First-principles data

Mo-Mn-Co compound MoMnCo6 (P-6m2) / r2SCAN+rVV10 (remark: doubtful) / net spin moment: 1.25 μ_B/atom
PuSbTe (P4/nmm) / HSE06 / net spin moment: 1.66 μ_B/atom